Simulation summary

Calculations on RuNiSi₄ in P4/mmm with DFT-PBEsol yield a lattice constant a of 3.841 Å, a lattice constant c of 5.641 Å, a density of 5.431 g/cm³, a mean distance to the nearest neighbour of 2.353 Å and a shortest distance between two atoms of 2.338 Å.
As measured, bulk Ga2O3 (α, corundum, R-3c) has a band gap of 5.1 eV. Calculations on alpha-gallium sesquioxide (0001) (4.5 Å film) with HSE06@PBE yield a computed band gap of 4.11 eV.
Calculations on CdZnO₂ (11-20) in P3m1 (10.1 Å film) with DFT-PBEsol yield an electron affinity of 5.11 eV.
Calculations on WMoSi₄ in Cmmm with DFT-PBEsol yield a lattice constant a of 4.523 Å, a lattice constant b of 7.822 Å, a lattice constant c of 4.523 Å, a density of 8.139 g/cm³, a mean distance to the nearest neighbour of 2.591 Å and a shortest distance between two atoms of 2.583 Å.
Calculations on a 2D form of MoSeTe in P-3m1 (4 layers) with r2SCAN+D3(BJ) yield a cleavage energy of 0.45 J/m2.
With DFT (LDA), we obtain for Ti substituting for Nb in TaNbAsP in Imm2 (20% Ti) a density of states within about 0.4 eV of the Fermi level of 0.294 states/eV per atom.
With DFT-r2SCAN, we obtain for a substitutional In impurity at the Pd site in PdGa₅ in I4/mcm (1 in 4) (remark: doubtful) a density of states within about 0.4 eV of the Fermi level of 0.272 states/eV per atom.
Calculations on SiGe (100) in Pmna (6.0 Å film, hydrogen-capped) with HSE06@PBE yield an electron affinity of 3.06 eV.
Measurements on SiO2 (amorphous) find an ionisation energy of 9.4 eV. Calculations on the (010) surface of SiO2 in Cc (8.8 Å film) with PBE+D3(BJ) yield an ionization energy of 6.62 eV.
With DFT-PBEsol, we obtain for Sn₃C₅ in P-43m a formation energy of 1.13 eV/atom.
Calculations on LuF3 in P-3c1 with HSE06@PBE yield a computed widest gap near the Fermi level of 10.06 eV and a computed gap between filled and empty levels of 10.06 eV.
Calculations on Cd₂SSe (11-20) in R3m (4.3 Å film) with DFT (LDA) yield a computed smallest direct gap of 1.851 eV.
With DFT-PBEsol, we obtain for 2H-zinc monosulfide (10-10) (16.4 Å film) a surface energy of 0.48 J/m2.
With DFT-PBEsol, we obtain for Rb₄PtPdC₄ (11-20) in P-3m1 (5.3 Å film) a surface energy of 0.24 J/m2.
With PET-OMat-S (machine-learned potential), we obtain for HfWN₂ in P-6m2 a lowest optical phonon at the zone centre (negative if imaginary) of 125.7 cm⁻¹.
Experimentally, the (110) surface of AlSb (F-43m) has an electron affinity of 3.65 eV (single crystal, (110) face, photoelectric threshold minus gap). Calculations on the (110) surface of AlSb in F-43m (4.4 Å film) with r2SCAN+D3(BJ) yield an electron affinity of 3.66 eV.
Calculations on a neutral Ge vacancy (next to 1 Se and 2 Te) in Ge4SSeTe2 in Pm (32-atom cell, from the pure elements) with rVV10 yield a formation energy of 1.06 eV.
With EAM (force field), we obtain for PdNi (100) in C2/m (8.7 Å film) a surface energy of 1.55 J/m2.
With DFT-PBE, we obtain for Ge₂SnSiO₈ in Pmmm a mean electron effective mass of 0.25 m_e.
With DFT-PBEsol, we obtain for a substitutional Al impurity at the B site in a sheet of boron monoarsenide (1 in 16) an electron affinity of 4.09 eV.
In experiments on ZrO2 (amorphous), the mean surface energy is 0.7 J/m² (surface enthalpy, derived from calorimetric data). Calculations on the (110) surface of anatase-type ZrO2 in I41/amd (7.0 Å film) with DFT (LDA) yield a surface energy of 1.90 J/m2.
Calculations on a slab model of the (001) surface of wolfram (about 8 Å thick, with Ag for the outermost W) with RPBE yield a work function of 4.18 eV.
Calculations on a substitutional In impurity at the Si site (site 2 of 2) in Ge₃Si₃N₈ in C2 (1 in 6) with LAK yield a net spin moment of the cell of 1 μB and a largest spin moment on one atom of 0.473 μB.
Calculations on cubic germanium(II) telluride (100) (6.0 Å film) with SevenNet-l3i5 (machine-learned potential) (remark: doubtful: the cells may differ in a second way, such as a distortion that only some of them made, so their differences needn't come from the stated change) yield a surface energy of 0.12 J/m2.
With PET-OMat-S+D3(BJ) (machine-learned potential), we obtain for a neutral B vacancy in BSbO4 in I-4 (24-atom cell, from the pure elements) a formation energy of 10.35 eV.
Calculations on Ti substituting for Mo in CrMoN2 in P63/mmc (25% Ti) with DFT-PBE yield a density of states within about 0.4 eV of the Fermi level of 0.610 states/eV per atom.
Calculations on Ga₂NAs (11-20) in P3m1 (5.4 Å film) with DFT-PBE yield an electron affinity of 4.55 eV.
Calculations on a substitutional Ge impurity at the B site in AlBN₂ in P3m1 (1 in 9) with AM05 yield a computed widest gap near the Fermi level of 2.048 eV and a computed gap between filled and empty levels of 0.000 eV.
Calculations on MoRuGe₂ in P2₁ with PET-OMat-S (machine-learned potential) (remark: without LO-TO splitting) yield a highest zone-center phonon frequency of 296 cm-1.
Calculations on Hf₆C₅ (110) in C2/m (9.4 Å film) with DFT-PBEsol yield a density of states within about 0.2 eV of the Fermi level of 0.409 states/eV per atom.
In the lab, Se (P3121) shows a mean surface energy of 0.291 J/m² (sessile drop). With r2SCAN+D4, we obtain for elemental selenium (110) in Pbam (18.1 Å film) (remark: doubtful: it includes the strain energy of another functional's geometry) a surface energy of -0.01 J/m2.
With DFT-r2SCAN, we obtain for a substitutional C impurity at the N site (next to 3 In and 1 Sc) in ScIn₂AlGa₂N₆ in Cm (1 in 18) a computed widest gap near the Fermi level of 0.797 eV and a computed gap between filled and empty levels of 0.188 eV.